r2SCAN+rVV10 with HSE06 band edges predicts that Pmc21 AlGaN2(100) [wurtzite (11-20)] on I41/a CaMoO4(001) has a valence band offset of AlGaN2 with respect to CaMoO4 of 1.93 eV and a conduction band offset of AlGaN2 with respect to CaMoO4 of 1.50 eV.
r2SCAN+rVV10 with HSE06 band edges predicts that I4/mcm Ba3TiS5(001) on F-43m InP(100) has a valence band offset of Ba3TiS5 with respect to InP of 0.461 eV and a conduction band offset of Ba3TiS5 with respect to InP of 1.28 eV.
r2SCAN+rVV10 with HSE06 band edges predicts that F-43m LiZnP(110) on F-43m BAs(110) has a valence band offset of LiZnP with respect to BAs of -0.604 eV and a conduction band offset of LiZnP with respect to BAs of -0.506 eV.
r2SCAN+rVV10 with HSE06 band edges predicts that cubic LiCl(100) grown on cubic Li2S(111) has a valence band offset of LiCl with respect to Li2S of -2.21 eV and a conduction band offset of LiCl with respect to Li2S of 1.36 eV.